rev-vdW-DF2 predicts that BCl2 on the (0001) surface of ruthenium precovered with 23.6 boron atoms per nm² (in-plane cell area 1.02 nm²) (remark: this method missed its lab check on clean surfaces; an adsorbed state may be short-lived; the layer has a lower arrangement that the search missed; the search may have missed a lower arrangement of the layer) has a change in adsorption energy from the clean surface (positive if weaker) of 0.23 eV.